Formula & Symmetry & System & Theory & Remark & Result & experiment \\
\hline
Cu3ScO6 & Cmmm & - & r2SCAN & - & rms vibrational amplitude of O in the a direction at 298 K 0.069 angstrom; rms vibrational amplitude of O in the b direction at 298 K 0.069 angstrom; root-mean-square displacement of oxygen along the c axis at 298 K 0.078 angstrom & - \\
C2H5KN3O4PS & P-1 & hole transport & r2SCAN + SOC & The holes are so heavy that they may hop rather than move in bands, which the calculation assumes & Seebeck coefficient α for a doping density of 1e+18/cm³ at 900 K 815 μV/K; Seebeck coefficient α for a doping density of 1e+19/cm³ at 900 K 616 μV/K; Seebeck coefficient α for a doping density of 1e+20/cm³ at 900 K 418 μV/K; Seebeck coefficient α for a doping density of 1e+21/cm³ at 900 K 216 μV/K & - \\
RbHoSe2 & R-3m & electrons & HSE06 & - & max. power factor/τ (T = 300 K) 12 ×10¹⁰ W/(m K² s); max. power factor/τ (T = 600 K) 34 ×10¹⁰ W/(m K² s); max. power factor/τ (T = 900 K) 60 ×10¹⁰ W/(m K² s) & - \\
SnHfBiO6 & P4_2nm & - & r2SCAN & has imaginary modes; may be too low, without LO-TO splitting & phonon cutoff frequency 732 cm-1 & - \\
ScCu2O4 & C2/c & at 300 K & r2SCAN & - & median mean free path of heat-carrying phonons 43 nm; median group velocity of heat-carrying phonons 3.4 km/s; median lifetime of the phonons responsible for heat conduction 11 ps & - \\
AlAgTeS & Cc & - & r2SCAN & - & refractive index with the optical electric field at polar angle 28° from the z-axis and azimuthal angle 180° from the x-axis 2.502; refractive index nb (E ∥ b) 2.580; refractive index with the optical electric field at polar angle 62° from the z-axis and azimuthal angle 0° from the x-axis 2.595 & - \\
CuTlPO4 & C2/c & at 300 K & r2SCAN & - & cutoff frequency for 50% of the phonon heat transport 51 cm-1; cutoff frequency for 90% of the phonon heat transport 316 cm-1 & - \\
chalcopyrite InAgSe2 & - & at 300 K & r2SCAN+rVV10 & - & phononic part of the thermal conductivity 0.53 W m-1 K-1; kL (no isotope scattering) 0.53 W m-1 K-1; κph with boundary scattering for 100 nm grains 0.48 W m-1 K-1; lattice component of thermal diffusivity 0.37 mm²/s; isochoric heat capacity per unit volume 1.45 MJ/(m³ K); specific-heat-weighted anharmonic phonon linewidth in percent of frequency 6.5 & thermal conductivity 3 W/(m K) (chalcopyrite, 300 K) \\
AuK5As2 & P6_3/mmc & - & HSE06 + SOC & - & intrinsic thermopower at 600 K with a scattering rate proportional to the density of states -797 μV/K; intrinsic thermopower at 900 K with a scattering rate proportional to the density of states -521 μV/K & - \\
Zn2Cu3Ca4P5 & P6_3/mmc & - & HSE06 + SOC & - & intrinsic Saa(300 K) 554 μV/K; intrinsic Saa(600 K) 302 μV/K; intrinsic Saa(900 K) 205 μV/K & - \\
alpha-Cu2P2O7 & - & - & r2SCAN & - & phonon free energy at 50 K 90 meV/atom; phonon free energy at 100 K 88 meV/atom; phonon free energy at 200 K 80 meV/atom; phonon free energy at 298 K 66 meV/atom; phonon free energy at 600 K -11 meV/atom; phonon free energy at 1000 K -163 meV/atom & - \\
Fe4NiCuO8 & C2/m & at 300 K & r2SCAN+U & - & phonon thermal conductivity along the a axis 19 W m-1 K-1; lattice contribution to the b-axis thermal conductivity 22 W m-1 K-1; κL,c 21 W m-1 K-1 & - \\
K2SeBr6 & P4/mnc & - & r2SCAN and r2SCAN+rVV10 & has imaginary modes & ε_inf 4.48; ionic part of the relative permittivity 5.15; index of refraction (n) 2.12; refractive index anisotropy (Δn) 0.053; sub-gap reflectivity R 0.128; clamped-ion polarisability 35.4 Å³ per formula unit & - \\
NaTiSi2O6 & P-1 & - & r2SCAN+U & - & averaged Na self-IFC 56 N/m; averaged Ti self-IFC 300 N/m; averaged Si self-IFC 728 N/m; averaged O self-IFC 326 N/m & - \\
Au3Pr3Sb4 & I-43d & at 600 K & r2SCAN+rVV10 & - & cutoff frequency for 50% of the phonon heat transport 28 cm-1; cutoff frequency for 90% of the phonon heat transport 64 cm-1 & - \\
VZrO4 & C2/m & at 600 K & r2SCAN+U & - & median mean free path of heat-carrying phonons 12 nm; median group velocity of heat-carrying phonons 3.2 km/s; median lifetime of the phonons responsible for heat conduction 2.9 ps & - \\